{"compound": "Sc2O3", "system": "v_Sc-mediated Mg_Sc diffusion, bixbyite, net charge -4", "method": "DFT-r2SCAN", "remark": "The guest and the vacancy have formal charges of one sign, so they may repel, and be kept together only by the definition; this method missed its lab check", "migration barrier (in all three dimensions) [eV]": 2.37}